{"formula": "adsorbate-free Y2O3(111) in the bixbyite structure", "case": "surface Y atom (bonded to 5 O, and to 2 F of the adsorbate; 0.8 Å below the adsorbate-free surface's top heavy atom) beside reacted MoF6 (split into F5Mo (on O and Y) and F (on Y)), 0.52 nm⁻² coverage", "xc": "PBEsol ΔSCF on r2SCAN+rVV10 geometries", "remark": "its lab check passed, but had no case like this; its calibration, in a metal, may not carry over; other products may be lower; less sure for a transition metal in a compound", "Y 3d5/2 BE (vs. E_vac of the adsorbate-free surface, one-point calibration to experiment) [eV]": 161.07}